First-principles data

Calculations on OsOBrCl (Imm2) with r2SCAN+rVV10 shifted to the HSE06 gap yield a refractive index at 589 nm of 3.69.

With HSE06+D3, we obtain for tetragonal LaAuSb₂ (P4/nmm) a Debye temperature of 246 K.